First-principles data

NH₂/NH₃-terminated AlN(0001) (3:1 ratio, all topmost Al sites occupied), etch step *Al + *NH2 + HF(g) + HF(g) → *Al-F + HF(g) + NH3(g) (HF turning NH2 into NH3, with a second HF as the proton's relay), 1.00 nm² surface cell; rev-vdW-DF2//r²SCAN+rVV10 (remark: not checked against measurements; includes a rearrangement after desorption; the polar slab has an unscreened field); ΔE for desorbing both volatile reaction products: -1.24 eV
zinc blende Al₀.₆₇Sc₀.₃₃N doped with 16.7% B on the cation sites, cell and ions relaxed to zero stress, single Al₂₄Sc₁₆B₈N₄₈ SQS cell; DFT (r2SCAN) (remark: not checked against measurements); unit-cell dimension a: 4.466 Å
amorphous HfO₂ with 6.7 OH/nm², reaction O-H* + HfI4 → O-HfI3* + HI at a full inhibitor layer of butanethiol (bound by BuSH + OH* → C4H9S* + H2O; 3.3 per nm²), less one molecule per cell,, cell footprint 1.19 nm², gas pressure set to 10 Pa; transition-state theory on ωB97M-V//r²SCAN+rVV10 (remark: not checked against measurements; an unconfirmed saddle; one patch of a glass that a learned potential made; with estimated vibrations); Arrhenius activation energy of the reaction from the adsorbed state at 250 °C: 0.83 eV; log10 of the rate constant from the adsorbed state in s⁻¹ at 250 °C: 5.1; log10 of the backward rate constant (s⁻¹) at 250 °C: 11.5; log10 of the reaction probability per impingement at T = 250 °C: 0.0
bare TiC(100), reaction BuSH → C4H9S* + H* (by C-H scission; BuSH = butanethiol), 1.21 nm² cell; optB88-vdW//r²SCAN+rVV10 (remark: r2SCAN+rVV10 missed its lab check on barriers); activation energy Ea referenced to the adsorbed state: 1.26 eV; ΔETS (vs. separated reactants): 0.19 eV